DFT results

| Compound | Space group | System | Theory | Remark | DFT-RPBE energy of side-by-side H2 dissociation products [eV] |
|---|---|---|---|---|---|
| CdPt2Ti | I4/mmm | (112) slab | RPBE | on (112), next to Pt and Ti | 0.03 |
| CrB-type ScSi | Cmcm | (010) surface | RPBE | on (010), next to Sc | 0.03 |
| L12 Cu3Pd | Pm-3m | (111) slab | RPBE | on (111), next to Cu and Pd | -0.28 |
| Pt6CuGa | Fm-3m | (111) surface | RPBE | on the Pt3Cu side of (111), next to Cu and Pt | -0.64 |
| IrPd2SbTe2 | Pnma | (001) slab | RPBE | on the first side of (001), next to Ir and Pd | -0.03 |
| Ti9Pt2C8 | R-3m | (0001) surface | RPBE | on (0001), next to Pt and Ti | 0.19 |
| AgHg3Pd4 | P4/mmm | (112) slab | RPBE | on (112), next to Ag and Pd | -0.07 |